DFT results

## a-SiO$_{2}$ slab with a surface OH concentration of 4.1 per nm², reaction O-H* + SiH2(NEt2)2 → O-SiH(NEt2)2* + H2 (first ligand exchange), lateral cell size 1.45 nm²
r2SCAN+rVV10 results
remark: one patch of a glass that a learned potential made
equilibrium length of the product's newly created Si-O bond: 1.65 angstrom